La2MgAu4Si3 (space group No. 115) by r²SCAN => N(E_F) 0.35 per eV per atom
YPtSi (space group No. 109) by r²SCAN => N(E_F) 0.52 per eV per atom
AgCdCr4Se8 (space group No. 216) by r²SCAN => N(E_F) 0.35 per eV per atom
YZr3Fe8 (space group R3m) by r²SCAN => N(E_F) 0.52 per eV per atom
LaFeCo3B (space group No. 191) by r²SCAN => N(E_F) 0.74 per eV per atom
CuTaNbS4 (space group No. 156) by r2SCAN+rVV10 => N(E_F) 0.32 per eV per atom
Fr2EuAgBr6 (space group Fm-3m) by r2SCAN+rVV10 => N(E_F) 0.41 per eV per atom
VS4At (space group No. 2) by r2SCAN+rVV10 => N(E_F) 0.23 per eV per atom
La11Rh4Ga9 (space group No. 65) by r²SCAN => N(E_F) 0.71 per eV per atom
Sc3ZrZn8 (space group No. 156) by r²SCAN => N(E_F) 0.57 per eV per atom
ScTiTe4 (space group P2/m) by r2SCAN+rVV10 => N(E_F) 0.33 per eV per atom
TiGaAl (space group No. 141) by r²SCAN => N(E_F) 0.33 per eV per atom